First-principles data

| Formula | Symmetry | Case | Method | Remark | Result |
|---|---|---|---|---|---|
| Rb2K2LiAgAs2 | P-1 | - | WC | doubtful | hole mass (harmonic mean over directions) 3.540 m_e |
| hafnium titanium niobium silicide Hf₂TiNbSi₈ | C222 | neutral Hf antisite on the Si site (next to 3 Hf, 1 Nb, 9 Si and 1 Ti), 36-atom supercell, elemental reference states | PBEsol | - | formation energy 1.64 eV |
| intermetallic Ni₂AuGa | - | thin (100)-oriented layer, thickness ≈ 9 Å, indices referred to the ordered cell | HSE06 | - | density of states within about 0.2 eV of the Fermi level 0.385 states/eV per atom |
| VSnSe4 | P-1 | - | HSE06+D3(BJ) | - | magnetic moment 0.24 μB/atom |